First-principles data

Within LDA, VGe2As (space group R3m) (remark: doubtful: it includes the strain energy of another functional's geometry) is found to have a formation energy of 0.10 eV/atom.
ScInGa2O6 (scandium indium gallium oxide) (space group R3) was studied in GGA-PBE (remark: doubtful: it includes the strain energy of another functional's geometry), where its formation energy equals -2.14 eV/atom.
Cs2RbSn3I9 (space group P-3m1) was studied in GGA-PBEsol (remark: doubtful: it includes the strain energy of another functional's geometry), where its formation energy equals -1.09 eV/atom.
CoNiSi2Bi2 (space group R3m) was studied in MACE-MPA-0 (machine-learned potential), where its formation energy equals 0.15 eV/atom.
Ca2BiNbO6 (space group Pmm2) was studied in rVV10, where its formation energy equals -2.51 eV/atom.
Within r²SCAN, the Ti-Mn-Al compound TiMn4Al8 (space group I4/mmm) (remark: doubtful: it includes the strain energy of another functional's geometry) is found to have a formation energy of -0.19 eV/atom.
Within GGA-PBEsol, HfZrGe2O8 (space group Pmm2) is found to have a formation energy of -2.42 eV/atom.
Within GGA-PBE, Ca2CuO3 (calcium copper oxide) (space group Immm) is found to have a formation energy of -2.17 eV/atom.
Within GGA-PBE, PbCuPF (space group P4/mmm) is found to have a formation energy of -0.58 eV/atom.
Hf2TiS3Se3 (space group P3m1) was studied in rSCAN (remark: doubtful: it includes the strain energy of another functional's geometry), where its formation energy equals -1.57 eV/atom.
CoPtSi2 (cobalt platinum silicide) (space group Pmn2_1) was studied in r²SCAN (remark: doubtful: it includes the strain energy of another functional's geometry), where its formation energy equals -0.56 eV/atom.
Within r²SCAN, ScTaO4 (space group P-4m2) (remark: doubtful: it includes the strain energy of another functional's geometry) is found to have a formation energy of -3.35 eV/atom.